{"formula": "AlGaSnBi2", "sg": "P42/mmc", "xc": "PBEsol", "energy of formation [eV/atom]": 0.12}
{"formula": "ordered Hf0.5Ti0.5ZrPtSi3", "sg": "Cm", "xc": "r2SCAN", "remark": "doubtful: it includes the strain energy of another functional's geometry", "energy of formation [eV/atom]": -0.61}
{"formula": "ordered Ga0.8Al0.2P0.4As0.6", "sg": "Imm2", "xc": "r2SCAN", "energy of formation [eV/atom]": -0.51}
{"formula": "Pb4CdS5", "sg": "Immm", "xc": "HSE06", "energy of formation [eV/atom]": -0.55}
{"formula": "C12H4F4I2O2", "sg": "P-1", "xc": "rVV10", "energy of formation [eV/atom]": -0.44}
{"formula": "C10H10I2N2Pd", "sg": "C2/m", "xc": "mBEEF", "remark": "doubtful: it includes the strain energy of another functional's geometry", "energy of formation [eV/atom]": -0.11}
{"formula": "Sr3Bi2", "sg": "P-3m1", "xc": "PBEsol", "energy of formation [eV/atom]": -0.91}
{"formula": "MgCrCo2B4", "sg": "Pmmm", "xc": "SOGGA", "remark": "doubtful: it includes the strain energy of another functional's geometry", "energy of formation [eV/atom]": -0.39}
{"formula": "In2Al4As5P", "sg": "P3m1", "xc": "WC", "energy of formation [eV/atom]": -0.35}
{"formula": "K2SnHfSe4", "sg": "Imma", "xc": "BEEF-vdW", "remark": "doubtful: it includes the strain energy of another functional's geometry", "energy of formation [eV/atom]": -1.10}
{"formula": "RaPdCl6", "sg": "R-3m", "xc": "r2SCAN", "energy of formation [eV/atom]": -1.41}
{"formula": "CuRhI6", "sg": "C2/m", "xc": "rev-vdW-DF2", "energy of formation [eV/atom]": -0.46}
{"formula": "TiRh4Zn2Ge", "sg": "P4/mmm", "xc": "PET-MAD-S 1.6 (machine-learned potential)", "energy of formation [eV/atom]": -0.71}
{"formula": "Cu3BiS4", "sg": "P-43m", "xc": "r2SCAN", "energy of formation [eV/atom]": -0.29}
{"formula": "TiFeCoSi", "sg": "P4222", "xc": "SevenNet-0 (machine-learned potential)", "energy of formation [eV/atom]": -0.58}
{"formula": "La3Au2Si4", "sg": "C2/m", "xc": "SevenNet-0 (machine-learned potential)", "energy of formation [eV/atom]": -0.87}
{"formula": "Hf2TaTe6", "sg": "C2/m", "xc": "HSE06+D3(BJ)", "energy of formation [eV/atom]": -0.75}
{"formula": "ordered Hf0.25Ti0.25Zr0.5O2", "sg": "C2", "xc": "rev-vdW-DF2", "energy of formation [eV/atom]": -3.33}
{"formula": "Cr6Al2O", "sg": "P-3m1", "xc": "PBEsol", "energy of formation [eV/atom]": -0.22}
{"formula": "Ca2SnTe3", "sg": "P-3m1", "xc": "PBEsol", "energy of formation [eV/atom]": -1.17}
{"formula": "VNi2Se6", "sg": "C2/m", "xc": "r2SCAN+rVV10", "energy of formation [eV/atom]": -0.46}
{"formula": "Sn3Zn2Te5", "sg": "R-3m", "xc": "PET-OMat-S (machine-learned potential)", "energy of formation [eV/atom]": -0.24}
{"formula": "AuAgO2", "sg": "R-3m", "xc": "RPA@r2SCAN", "energy of formation [eV/atom]": 0.21}
{"formula": "InB5PSb5", "sg": "P3m1", "xc": "r2SCAN", "energy of formation [eV/atom]": 0.28}